DFT results

Formula & Space group & Method & Calculated excess of the least direct gap over the band gap by DD-RSH-CAM [eV] \\
\hline
gallium oxychloride & #29 & DD-RSH-CAM with spin-orbit coupling & 0.00 \\
Tl$_2$TeBr$_6$ & #87 & DD-RSH-CAM with spin-orbit coupling & 0.20 \\
Ca$_3$AsHCl$_2$ & #123 & DD-RSH-CAM with spin-orbit coupling & 0.00 \\
NaBeP & #187 & DD-RSH-CAM & 1.16 \\
LiGaSnSe$_4$ & #82 & DD-RSH-CAM with spin-orbit coupling & 0.00 \\
Li2BeH4 & R-3 & DD-RSH-CAM & 0.09 \\
cubic potassium hexabromotellurate & - & DD-RSH-CAM with spin-orbit coupling & 0.37 \\
RbBiSe2 & R-3m & DD-RSH-CAM with spin-orbit coupling & 0.36 \\
K$_5$AgP$_2$ & #166 & DD-RSH-CAM with spin-orbit coupling & 0.16 \\
Rb$_5$NaSe$_3$ & #38 & DD-RSH-CAM with spin-orbit coupling & 0.00 \\
LiMgAlH6 & P321 & DD-RSH-CAM & 0.23 \\
Ag2HgI4 & I-4 & DD-RSH-CAM with spin-orbit coupling & 0.00 \\
lithium indium sulfide & #6 & DD-RSH-CAM with spin-orbit coupling & 0.00 \\
lead bismuth oxybromide & #123 & DD-RSH-CAM with spin-orbit coupling & 0.19 \\
LiPbBiCl6 & P-6 & DD-RSH-CAM with spin-orbit coupling & 0.04 \\
Tl$_3$InCl$_6$ & #225 & DD-RSH-CAM with spin-orbit coupling & 0.00 \\